First-principles data

GGA-PBEsol gives the eta-AuSn4 (100) surface in Ccce, no. 68 (6.6 Å thin film) a WF of 4.1 eV.
DFT-LDA predicts that the rhombohedral LaScP2 (11-20) surface in R-3m, no. 166 (11.9 Å thin film) has a WF of 3.8 eV.
HSEsol gives the rhombohedral CaZn (11-20) surface in R-3m, no. 166 (10.9 Å thin film) a WF of 3.3 eV.
GGA-PBEsol gives the rhombohedral Ta5Mo2 (0001) surface in R-3m, no. 166 (19.5 Å thin film) a WF of 3.7 eV.
HISS gives the tetragonal Rh3Pd (110) surface in P4/mmm, no. 123 (3.8 Å thin film) a WF of 5.0 eV.
r2SCAN+D3(BJ)-ATM predicts that the orthorhombic Ru6Al5P (001) surface in Immm, no. 71 (12.5 Å thin film) has a WF of 4.7 eV.
HISS gives the tetragonal Hf4Fe (100) surface in I4/m, no. 87 (3.8 Å thin film) a WF of 3.9 eV.
HSE12 predicts that a (110) film of WIr (about 8 Å thick ({100} on the underlying cubic axes), with Co for the outermost Ir) (remark: doubtful) has a WF of 4.1 eV.
BEEF-vdW predicts that the (11-20) surface of Zr2TiNbN4 in P-6m2 (6.1 Å film) has a WF of 3.9 eV.
GGA-PBEsol gives the tetragonal Ni2CuIn (100) surface in I-4m2, no. 119 (9.3 Å thin film) a WF of 4.6 eV.
r2SCAN+SOC gives a sheet of Hf2Ti2Se7Te a WF of 5.3 eV.
optB88-vdW gives the trigonal AgMnSe2 (10-10) surface in P-3m1, no. 164 (6.5 Å thin film) a WF of 5.4 eV.
vdW-DF2 predicts that a sheet of trigonal SbSe2 in P-3m1, no. 164 (5-layer stack) has a WF of 6.1 eV.
GGA-PBEsol gives the cubic NbMo3 (110) surface in Fm-3m, no. 225 (11.2 Å thin film) a WF of 4.6 eV.
DFT-LDA predicts that the orthorhombic TiNiGeSi (100) surface in Pmn21, no. 31 (5.8 Å thin film) has a WF of 4.7 eV.
HISS predicts that the cubic LiNbOsSn (110) surface in F-43m, no. 216 (11.1 Å thin film) has a WF of 3.9 eV.